Crystal; Symmetry; Case; experiment; Method; Result
alpha-PbO2-type GeO2; Pbcn; (100)-oriented surface, 8.6 Å thick film; bulk GeO2 (rutile, P42/mnm): band gap 4.6 eV; HSE06@PBE; theoretical bandgap energy 3.59 eV
TaSiAs; P4/nmm; (100)-oriented surface, 8.7 Å thick film; -; PBEsol; E_vac − E_F 4.64 eV